crystal & case & method & remark & quadrupole coupling C_Q of ¹⁷O [MHz] \\
\hline
non-crystalline In–Ga–Zn oxide with [In]:[Ga]:[Zn] = 1:1:4 & O atom (bonded to 1 In and 3 Zn at 1.95 to 2.27 Å), pristine, quenched model 1 & LAK on r²SCAN geometries & such values missed their lab check; a learned potential made the glass & -1.88 \\